{"formula": "sliding vdW heterobilayer (top layer MgCl2, bottom layer ZrS2, 0° twist, initial stacking AbC AbC, final stacking AbC BcA)", "case": "sites lettered from the bottom, anions in capitals, strained to a common lattice", "xc": "LDA", "remark": "not checked against measurements", "peak interlayer shear stress (out of AbC AbC stacking) [MPa]": 329}